Within RPBE//r²SCAN+rVV10, the removal of one surface atom as RhO2(g) on initially bare Rh(111), after adsorbing 24.1 O per nm² (0.75 nm² cell) (remark: not checked against measurements; a rebuilt layer, which a real surface needn't reach; an upper bound; r2SCAN+rVV10's magnetism here may be an artefact) is found to have a removal energy at the easiest site found, with any ligands taken from the surface of 3.89 eV.
A substitutional Mg impurity at the Si site adjacent to a substitutional Ti impurity at the Si site in 4H-SiC (at the h site of Si and the k site of Si, spin moment 3 μB in charge state +1 and 2 μB in charge state 0) was studied in HISS (remark: the spin is unsure; the pair isn't bound at some charges; such values missed their lab check), where its structural relaxation energy of the q = +1 state from the atomic positions of the q = 0 state equals 0.39 eV, its mean number of phonons emitted (Huang–Rhys factor) on relaxing in charge state +1 from the charge 0 geometry equals 6.1, its effective phonon energy at charge +1, +1/0 configuration coordinate equals 57 meV, its structural relaxation energy of the q = 0 state from the atomic positions of the q = +1 state equals 0.38 eV, its mean number of phonons emitted (Huang–Rhys factor) on relaxing in charge state 0 from the charge +1 geometry equals 5.5 and its effective phonon energy at charge 0, +1/0 configuration coordinate equals 61 meV.
EtOH adsorbed on bare anatase TiO2(001) (coverage 0.78 per nm², intact) was studied in rev-vdW-DF2//r²SCAN+rVV10 (remark: the real surface's reconstruction is left out; the surface is metastable, as it has a lower form; at best metastable, as a reacted form is lower in r2SCAN+rVV10; a bond of the surface opens), where its binding energy to the surface (negative if bound) equals -1.02 eV.
the gas-phase dissociative ionization e⁻ + GeH3(NHtBu) → GeH3 + NHtBu⁺ (rearranged) + 2 e⁻ was studied in CCSD(T)//ωB97X-D3(BJ) (remark: not checked against measurements), where its thermochemical threshold Eth(0 K) equals 8.40 eV.
Within r²SCAN+rVV10, polar orthorhombic Hf₀.₅Zr₀.₅O₂ (space group Pca2_1) with 3.12% of the cations replaced by Ba and 6.25% by Ta (zero pressure, single Zr₁₅Hf₁₄Ta₂BaO₆₄ SQS realization, uniform (no nucleation or domain walls) switching via Pbcm with through-plane O displacement past the cations) (remark: not checked against measurements) is found to have a ΔEsw (switching barrier) of 130.5 meV per formula unit, a ΔE between final and initial polarization states, E_final − E_initial, with dopants kept on their original sites of -1.3 meV per formula unit and a spontaneous polarization Ps (half the switched charge along c) of 66.5 μC/cm².
Within ωB97X-D3(BJ), gaseous RuClF(CO)3 is found to have a dipole moment of 5.67 D.
Within r²SCAN+rVV10, a single Al adatom on Mo(110) under 3% of biaxial compression is found to have a shortest interatomic distance to Mo at the equilibrium adsorption site (lowest in energy) of 2.55 Å, a height h at the preferred adsorption site, above the top atom of the clean surface of 1.99 Å, an atoms-in-molecules (AIM) charge at the lowest-energy site of 0.62 e and an abs(μ_spin) on the adatom (Hirshfeld, lowest site) of 0.00 μ_B.
Within PBEsol on HSE06 geometries, a substitutional Rh impurity at the Hf site in monoclinic HfO₂ [P2₁/c] (charge 0, spin 1/2, about C1 symmetry, nucleus: Rh with 6 O at 1.91 to 2.17 Å, part of the defect and with the most spin) (remark: transition-metal guests' couplings missed their lab check; the orbital term is left out, and may be large) is found to have an isotropic ¹⁰³Rh hyperfine coupling a of 20.8 MHz and an anisotropic ¹⁰³Rh hyperfine constant b (A∥ = a + 2b) of 19.3 MHz.
interstitial oxygen in amorphous indium gallium zinc oxide (In:Ga:Zn = 4:1:1) (at a site where it rests at charge 0 as a peroxide ion, with O bonded to Zn at 2.08 Å, In at 2.16 Å, and O bonded to In at 2.18 Å, In at 2.31 Å, Zn at 2.36 Å, Fermi level at the conduction band minimum, against ½O2) was studied in r²SCAN (remark: a learned potential made the glass; not checked against measurements, and a related check on crystals missed; one site in one model), where its energy of formation for charge state -2 equals -0.45 eV.
Within rev-vdW-DF2, the reaction NH* + O* → OH* + N* on Co/Si-terminated CoSi₂(110) (remark: this method missed its lab check; the top lies below the separated reactants or products) is found to have an ETS − EIS, with the reactants adsorbed separately as the initial state of 1.39 eV.
Within r²SCAN, a Ga atom (bonded to 6 O; 3.93 Å from the defect) at an O vacancy (charge 0; the missing O was bonded to 3 Ga; nearest metals Ga at 1.6 Å, Ga at 1.8 Å, Ga at 2.1 Å, Ga at 3.1 Å and Ga at 3.3 Å) in Ga₂O₃ in the amorphous phase (remark: not checked against measurements; a learned potential made the glass; with the core hole its sign may differ) is found to have a Ga 1s binding energy shift in the initial-state approximation, relative to the Ga mean in the pristine film of -0.47 eV and an initial-state Ga 1s core-level binding energy shift relative to the same atom in the defect-free structure of -0.12 eV.
A Ga atom (bonded to 4 O; 2.53 Å from the defect) at an O vacancy holding two H (charge +2; as one H on metal and a hydroxyl; the missing O was bonded to 1 Ga and 3 Zn; nearest metals Zn at 1.7 Å, Zn at 2.0 Å, Zn at 2.9 Å, Ga at 3.0 Å and Zn at 3.1 Å) in amorphous Ga-Zn oxide (Ga:Zn = 1:2) was studied in HSE06 on r²SCAN geometries (remark: such values missed their lab check; a learned potential made the glass; includes a lasting rearrangement of the glass), where its ⁷¹Ga quadrupole coupling constant (C_Q) equals 20.3 MHz.
Within r²SCAN with a full core hole, an O atom (neighbours Ga at 1.89 Å (which has 5 O), Ga at 1.90 Å (4 O), Zn at 1.95 Å (4 O), Zn at 2.32 Å (5 O)) in amorphous multicomponent oxide with In, Ga and Zn cations in a mole ratio of 1:3:2 (pristine structure from quench run 6, 1 eV line broadening, absolute energy scale set by the measured peak of ZnO) (remark: such values missed their lab check; a learned potential made the glass) is found to have an oxygen K-edge XAS onset (0.25 Mb cross-section threshold) of 532.91 eV, an E_centroid (O K-edge XAS, 528–548 eV) of 538.61 eV and an O K-edge absorption peak energy (single peak) of 535.5 eV.
Within RPBE//rev-vdW-DF2, Al(C₂H₅)F₂/NiAl(100) (Al-terminated) (remark: the same calculation in rev-vdW-DF2 missed its lab check on binding energies) is found to have an adsorption free energy in the harmonic approximation at 200 °C and 10 Pa of -0.46 eV, an adsorption free energy in the harmonic approximation at 300 °C and 10 Pa of -0.19 eV and an adsorption free energy in the harmonic approximation at 400 °C and 10 Pa of 0.08 eV.
Within harmonic transition-state theory on r²SCAN+rVV10//rev-vdW-DF2, the reaction CHCHCHCHCCHCH* → CHCHCCHCHCHC* + H* on Ni/Si-terminated NiSi(010) (axes b < a < c) (remark: the same calculation in rev-vdW-DF2 missed its lab check on barriers) is found to have a 200 °C forward rate constant, log10(k/s⁻¹) of 1.7, a 300 °C forward rate constant, log10(k/s⁻¹) of 3.7 and a 400 °C forward rate constant, log10(k/s⁻¹) of 5.1.
thermal ALD of Mo2N on Mo/N-terminated β-Mo2N(001) from Mo(N(CH3)2)4, then (CH3)2NNH2 (doses: 10 Pa for 2 s then 100 Pa for 10 s, with 5 s purges) was studied in a mean-field microkinetic model on r²SCAN+rVV10//rev-vdW-DF2 (worse than guessing on published processes) (remark: this model missed its lab check; the model lacks some of a nitride's states, so a lack of growth may be false; the model has no sink for the precursor's carbon, so any that stays limits growth; saturation is unsure, as dense layers rebuild the surface; no growth of Mo2N, with solid C favoured; that may be false, as this functional puts deposition too far uphill), where its net growth per cycle (GPC) of Mo at 400 °C equals 0.00 atoms/nm² and its net growth per cycle (GPC) of N at 400 °C equals 0.00 atoms/nm².
Within LAK on r²SCAN geometries, an O atom (bonded to 1 In and 2 Ga; 2.83 Å from the defect) at an O vacancy (charge 0; the missing O was bonded to 1 In, 1 Ga and 1 Zn; nearest metals Zn at 1.6 Å, Ga at 1.6 Å, In at 2.2 Å, Ga at 3.2 Å and Ga at 3.7 Å) in amorphous multicomponent oxide with In, Ga and Zn cations in a mole ratio of 3:2:1 (remark: such values missed their lab check; a learned potential made the glass) is found to have a ¹⁷O quadrupolar coupling constant C_Q of 5.22 MHz.
Within rev-vdW-DF2, an ordered monolayer of the alcohol C18H38O (R-OH → RO* + H*, R = octadecyl, H* on a surface anion) on bare GaN(10-10) (remark: this kind of calculation missed its lab check) is found to have a SAM packing density with the lowest energy per adsorbate (2.43 vs 3.04 vs 4.06) of 4.06 molecules/nm².
Within r²SCAN, Ga on Al's site next to interstitial H in α-Al2O3 [R-3c] (net spin 1 μB at charge -2 and 0 μB at charge -3, in a metastable form at charge -3) (remark: the pair isn't bound at some charges; one charge would lose its carrier to a band) is found to have a mass-weighted lattice relaxation ΔQ between the -2 and -3 charge states of 1.63 amu^½ Å and a maximum atomic displacement between charge states -2 and -3 of 0.14 Å.
Within PW6B95-D3(BJ)//ωB97X-D3(BJ), a reaction intermediate of HfI₄ + Al(C₂H₅)₃ → Hf(C₂H₅)I₃ + Al(C₂H₅)₂I (ligand exchange, gas phase) (2S+1 = 1, both reactant-side and product-side bonds present) (remark: not checked against measurements) is found to have an enthalpy minus the summed enthalpies of the isolated reactants, all at 298 K of -101.5 kJ mol⁻¹.
a bilayer of α-In2Se3-type In2S3 (fourfold side up) on α-In2Se3-type In2S3 (fourfold side down) sliding from AbBcA BaCcB to AbBcA CbAaC stacking (at +2% biaxial strain, sites lettered from the bottom, anions in capitals) was studied in optB86b-vdW (remark: the same calculation in r2SCAN+rVV10 missed its lab check), where its Frenkel–Kontorova width of a shear-type domain wall equals 2.96 nm.
A substitutional C impurity at the O site in monoclinic ZrO₂ [P2₁/c] (O site type: 4 × Zr at mean 2.21 Å, spin polarization 1 μB at q = -1 and 0 μB at q = -2) was studied in HISS (remark: one charge is never the lowest (negative U); such values missed their lab check), where its structural relaxation energy of the q = -1 state from the atomic positions of the q = -2 state equals 1.00 eV, its mean number of phonons emitted (Huang–Rhys factor) on relaxing in charge state -1 from the charge -2 geometry equals 21, its effective phonon energy at charge -1, -1/-2 configuration coordinate equals 40 meV, its structural relaxation energy of the q = -2 state from the atomic positions of the q = -1 state equals 1.01 eV, its mean number of phonons emitted (Huang–Rhys factor) on relaxing in charge state -2 from the charge -1 geometry equals 21 and its effective phonon energy at charge -2, -1/-2 configuration coordinate equals 42 meV.
The reaction Si-O + HBr → Si-Br + H-O of one molecule with one Si-O bond in amorphous SiO₂ with one OH group per six Si atoms (Si₃₆O₇₅H₆ model) (mean value for 3 representative bonds) was studied in PBE0-D3(BJ) on r²SCAN+rVV10 geometries (remark: the same calculation in r2SCAN+rVV10 missed its lab check on reaction energies; the glass is a bond-switching model; at some sites the attacked bond doesn't fully break), where its ΔEr with respect to the isolated gas molecule and the empty glass host (exothermic if < 0) equals 1.18 eV.
Within r²SCAN ΔSCF on r²SCAN+rVV10 geometries, a Cl atom (in Cl2HSi; bonded to Si; Cl-Si 2.03 Å) of reacted SiHCl3 (split into Cl2HSi (on O) and Cl (on Zn)) on fluorinated wurtzite ZnO(10-10), with 11.9 F per nm² (coverage 0.75 per nm²) (remark: not checked against measurements; the surface is metastable, as it has a lower form; other products may be lower) is found to have a ΔBE(Cl 2p3/2) vs. Cl bonded to Si in SiHCl₃(g) of 0.10 eV, a Cl 2p3/2 binding-energy shift excluding final-state relaxation, relative to Cl bound to Si in gaseous SiHCl₃ of 1.29 eV and a final-state effect on the Cl 2p3/2 core-electron binding energy shift from Cl bonded to Si in gaseous SiHCl₃ of -1.19 eV.
the association complex formed by ReF₆ and AlI₃ in the gas phase before they exchange ligands to yield ReF₅I and AlFI₂ (S = 1/2) was studied in PBE0-D3(BJ)//ωB97X-D3(BJ) (remark: not checked against measurements; strong spin-orbit coupling is left out), where its enthalpy minus the summed enthalpies of the isolated reactants, all at 298 K equals -37.9 kJ mol⁻¹.
Mg on Hf's site next to Sr on Hf's site in HfZrO4 [Pc] (polar orthorhombic phase, Hf and Zr in alternate (001) planes, charge -1, spin 1/2, about C1 symmetry, nucleus: Mg with 7 O at 1.92 to 2.31 Å, part of the defect, 2.13 Å from the atom with the most spin) was studied in r²SCAN on HSE06 geometries (remark: this charge is never the stable one; the isotropic part lacks core polarization), where its ²⁵Mg isotropic hyperfine coupling constant equals 2.04 MHz and its anisotropic ²⁵Mg hyperfine coupling constant b (A∥ = a + 2b) equals -0.21 MHz.
Within r²SCAN+rVV10//rev-vdW-DF2, N₂O* → NO* + N* on Ru(0001) at a MeCp precoverage of 1.9 nm⁻² (cell cross-section 1.59 nm^2) (remark: not checked against measurements) is found to have a ΔrE for separately adsorbed species of -2.25 eV.
Randomly distributed O interstitials in TiSi₂ (titanium silicide) [Cmcm] (3.0 per 100 lattice sites, begun on the site that a later DFT search found) was studied in PBEsol, where its typical nearest-neighbour O–O separation equals 3.87 Å, its typical distance d(O–Ti) to the closest Ti atom equals 2.08 Å, its typical distance d(O–Si) to the closest Si atom equals 1.71 Å, its typical nearest-neighbour Ti–Ti separation equals 3.26 Å, its typical distance d(Ti–Si) to the closest Si atom equals 2.56 Å and its typical nearest-neighbour Si–Si separation equals 2.41 Å.
Within r²SCAN+rVV10, the etch step (*C)2(*CH)CH + H2O(g) → (*C)2CH(OH) + *CH2 (H2O breaking the C-C dimer bond) on dimer-reconstructed diamond(100)-(2×1) capped with one H per dimer atom (supercell cross-section 1.01 nm²) is found to have an outward dipole moment of the cell with the products adsorbed, relative to the unreacted surface of 0.01 e Å.
Ca on Al's site next to a vacancy of N in wurtzite AlN [P63mc] (in its lowest form at each charge) was studied in HSE06 (remark: not checked against measurements), where its V_rel (q = +2, EF = VBM) equals 13.2 Å^3, its relaxation volume at charge +2, Fermi level at the bottom of the conduction band equals 27.2 Å^3, its dE_f/dε_∥ ((001) biaxial strain, tension positive, charge state +2, EF = E_VBM) equals -135 meV/%, its lowest slope of formation energy vs. tensile strain among defect orientations, uniaxial stress along [100], charge +2, Fermi level at the valence band maximum equals -51 meV/% and its upper limit over orientations of the formation energy vs. tensile strain slope, uniaxial stress along [100], charge +2, Fermi energy at the valence band edge equals -46 meV/%.
Within PBEsol, a 3-atom Re cluster on the bare TiC(100) surface (most stable configuration found, no reaction with the surface) (remark: the same calculation in r2SCAN+rVV10 missed its lab check) is found to have an energy per atom to break the cluster up completely into isolated adatoms on the surface of 0.77 eV, an E_detach (one atom to an isolated adatom) of 1.63 eV, an energy per atom relative to the bulk metal of 2.50 eV and an energy released per atom on forming the adsorbed cluster from free gas-phase atoms (positive if exothermic) of 6.29 eV.
An O atom (of a hydroxyl; neighbours Zn at 2.04 Å (which has 5 O), In at 2.22 Å (6 O); H at 0.972 Å; 0.97 Å from the defect) at interstitial H (charge +1; as a hydroxyl; nearest metals Zn at 2.5 Å, Ga at 2.6 Å, In at 2.6 Å, Zn at 2.9 Å and In at 3.1 Å) in InGaZnO₄ quenched into the amorphous state at 270 K ps⁻¹ (1 eV smearing, energy calibration from the experimental ZnO peak position) was studied in r²SCAN with a full core hole (remark: such values missed their lab check; a learned potential made the glass), where its oxygen K-edge XAS onset (0.25 Mb cross-section threshold) equals 532.98 eV, its E_centroid (O K-edge XAS, 528–548 eV) equals 539.02 eV, its energy position of peak 1 of 2 in the O K-edge X-ray absorption near-edge structure equals 535.6 eV and its O K-edge XAS peak position (peak 2 of 2) equals 537.8 eV.